## In2P2SnO8 (P-3)
rev-vdW-DF2 results
calculated E_g (direct): 3.074 eV

## chloranil (C6Cl4O2), +1.5% biaxial strain in (001), no Poisson relaxation
r²SCAN+D3(BJ) results
calculated E_g (direct): 1.646 eV

## PbSr2H8 (C2/m, monoclinic)
B3LYP results
calculated E_g (direct): 2.944 eV

## Ag4Cl2IBr (I-4, tetragonal)
LDA results
calculated E_g (direct): 1.174 eV